Within hybrid DFT (HSE06), the (1 0 0) face of TiPd₂Sn (I4/mmm, No. 139) (thickness t = 8.5 Å) (remark: doubtful: it includes the strain energy of another functional's geometry) is found to have a surface energy of 1.64 J/m2. Within DFT (LDA), a two-dimensional crystal of Ag₂CdP₂S₆ (C2/c, No. 15) (1L) is found to have an electron affinity of 4.40 eV.